First-principles data

## Cd3Mg2S3Se2 [#160]
r2SCAN meta-GGA results
direction-averaged hole mass m_h (harmonic mean): 0.461 m_0

## alpha-tungsten diphosphide, [100] axis strained uniaxially by -1.5%
revTPSS results
density of states N(E) averaged over approximately E_F ± 0.2 eV: 0.283 states/eV per atom

## BaZnOSe [#156]
DFT (PBEsol) results
remark: without LO-TO splitting
highest Γ-point phonon frequency: 517 cm^-1

## LiO [P-6m2]
DFT (PBEsol) results
wavenumber of the lowest-lying optical phonon at the Brillouin zone centre (negative if imaginary): 224.8 cm^-1

## Al3PAs2 [#156], ε_biax = +1.6% in the (0001) plane
PBEsol on HSE06 bands + spin-orbit coupling results
directionally averaged electron mobility at 300 K: 432.9 cm2/V·s
mean μ_e in the strained plane at 300 K: 469.8 cm2/V·s
cross-plane electron mobility (normal to the strained plane, 300 K): 358.9 cm2/V·s
isotropically averaged hole mobility (T = 300 K): 218.5 cm2/V·s
hole mobility at 300 K averaged over directions in the strained plane: 133.0 cm2/V·s
μ_h,⊥ (⊥ to strained plane, T = 300 K): 389.4 cm2/V·s

## Ti6PtAl [#200]
DFT (PBEsol) results
density of states N(E) averaged over approximately E_F ± 0.2 eV: 1.433 states/eV per atom
modulus of rigidity (Hill average): 48.56 GPa
Hill-averaged Young's modulus: 130.7 GPa
C11: 224.4 GPa
C12: 99.07 GPa
C44: 40.92 GPa

## MgZn5S2Te4 [#156]
r2SCAN meta-GGA results
formation enthalpy: -0.70 eV per atom

## Sc4IrPd3 [#123]
r²SCAN+SOC results
average volume per atom: 17.5 Å³/atom

## Rb2PdF3Cl [#38], +2.25% shear, axes [001] and [010]
SevenNet-l3i5 (machine-learned potential) results
remark: without LO-TO splitting
highest Γ-point phonon frequency: 463 cm^-1

## Au5InGe [#123]
HSE06 hybrid DFT results
remark: doubtful: it includes the strain energy of another functional's geometry
formation enthalpy: -0.03 eV per atom

## Hf3TaCN3 [Immm]
HSE06 hybrid DFT results
density of states N(E) averaged over approximately E_F ± 0.2 eV: 0.238 states/eV per atom

## PtGa2S4 [#12]
PET-OMat-S (machine-learned potential) results
remark: doubtful: it includes the strain energy of another functional's geometry
formation enthalpy: -0.44 eV per atom

## D022 niobium trialuminide
DFT (PBEsol) results
formation enthalpy: -0.43 eV per atom

## In2SnPb [#119], [010] axis strained uniaxially by -1%
PBEsol+D3(BJ) results
remark: doubtful
mean magnitude of the group velocity on the Fermi surface: 9.662 10⁵ m/s

## Yb6LuScO2 [#225]
DFT (PBEsol) results
Poisson's ratio (Hill): 0.260
longitudinal acoustic velocity (polycrystalline average): 3.126 km s⁻¹
polycrystalline transverse sound velocity: 1.781 km s⁻¹
Debye temperature from elastic constants: 209.6 K

## LaMgNi2Ga2 [#164], pressure: 3 GPa
BLYP results
average volume per atom: 18.5 Å³/atom

## Ti2Ru3Al [P4/mmm]
r²SCAN+SOC results
density of states N(E) averaged over approximately E_F ± 0.2 eV: 0.418 states/eV per atom

## In3GaPAs3 [Amm2]
HSE06 hybrid DFT results
formation enthalpy: -0.35 eV per atom

## SiC (silicon carbide) [#187], pressure: 4 GPa
HSE06 hybrid DFT results
theoretical E_g: 2.12 eV
experimental value: SiC (phase not stated) at ambient pressure: band gap 3.26 eV

## Ba2SrCaC4O12 [#6]
r2SCAN meta-GGA results
average volume per atom: 14.0 Å³/atom

## In5NP4 [#160], [0001] axis strained uniaxially by -3%
r2SCAN meta-GGA results
remark: without LO-TO splitting
highest Γ-point phonon frequency: 520 cm^-1

## MgAl2HfO6 [#146]
r2SCAN meta-GGA results
static relative permittivity: 12.5

## InAl2BSb4 [#156]
DFT (PBEsol) results
Debye temperature from elastic constants: 253.9 K

## Mg3BiI3 [Pm]
HSE12s results
electron band mass: 0.21 m_0